DFT results

compound & space group & system & functional & calculated band gap [eV] \\
\hline
trigonal CsScCdBr₆ & P312 & (112̄0) face, 14.0 Å slab & HSE & 4.14 \\
monoclinic Ni₅Ge & C2/m & (1 0 0) face, 11.0 Å slab & r2SCAN+rVV10 & 0.00 \\
trigonal ScAlN₂ & P3m1 & (112̄0) face, 5.0 Å slab & HSE12 & 3.12 \\
triclinic Li₅CuO₄ & P1̄ & (1 0 0) face, 9.9 Å slab & HISS & 3.47 \\
Sc3ZnAl3Si2 & P-62m & (10-10) surface, 11.6 Å film & HSE & 0.00 \\
Nb5W3 & P4/mmm & - & HSE & 0.00 \\
orthorhombic In₈Al₂AsPSb₈ & C222 & - & HSE & 0.59 \\
LaPt2Ga & P63/mmc & (11-20) surface, 10.9 Å film & HISS & 0.00 \\
NiCu8 & I4/mmm & (001) surface, 7.1 Å film & N12 & 0.00 \\
HfPd4Zn5 & P4/mmm & (110) surface, 4.4 Å film & HSE & 0.00 \\
orthorhombic Ba₂MgBi₂ & Cmc2₁ & (1 0 0) face, 9.9 Å slab & HSE & 0.80 \\
orthorhombic VNi₃ & Pmmn & (0 0 1) face, 8.7 Å slab & HSE12 & 0.00 \\
Ca₂ScO₃ & - & slab model of the (001) surface, approx. thickness: 10 Å, orientation: {110} (parent cubic basis) & HSE12s & 0.00 \\
tetragonal Rh₃CuGa₄ & I4/mmm & - & HSE & 0.00 \\
Pt6Cu2Zn & Fmmm & - & LDA & 0.00 \\
monoclinic Nb₂NiGe₂ & C2/m & - & GGA-PBEsol & 0.00 \\
orthorhombic Ta₃HfO₈ & Pmmm & - & r²SCAN & 0.00 \\
monoclinic Ni₈Ga₂Sb & C2/m & - & r²SCAN & 0.00 \\
rhombohedral V₃Mo₃Sb₂ & R32 & - & r²SCAN & 0.00 \\
monoclinic Ni₂ZnSn₄ & C2/m & - & HISS & 0.00 \\
tetragonal YTiIr₂Al & I4̄m2 & (1 0 0) face, 6.0 Å slab & HSE & 0.00 \\
orthorhombic TaTiW₄Re₈ & Amm2 & - & OFR2 & 0.00 \\
monoclinic NbPt₆Ni₂ & C2/m & (1 0 0) face, 16.5 Å slab & GGA-PBEsol & 0.00 \\
trigonal Sr₃Pb₂Nb₄O₁₅ & P3m1 & - & HSE & 4.22 \\